{"compound": "baddeleyite (O2Zr)", "system": "point defect Bi_{Zr}, charge +1, atom: Zr with 7 O at 2.05 to 2.30 Å, 3.5 Å from the defect", "method": "HSE06 ΔSCF on r²SCAN geometries", "remark": "such values missed their lab check, which had only other elements", "ΔBE(Zr 3d) vs. defect-free bulk [eV]": 0.23}